First-principles data

hexagonal lanthanum(III) oxide, aluminum–nitrogen complex (Al_La–N_O), charge 0, spin 1/2, on the O site with 6 La at a mean 2.73 Å, about Cs symmetry, nucleus: La with 6 O at 2.39 to 2.74 Å and 1 N at 2.43 Å, 2.43 Å from the atom with the most spin by PBEsol on HSE06 geometries (remark: this charge is never the stable one; the isotropic part lacks core polarization) -> isotropic hyperfine constant a_iso of ¹³⁹La 212 MHz, b(¹³⁹La) (A∥ = a_iso + 2b) 69.4 MHz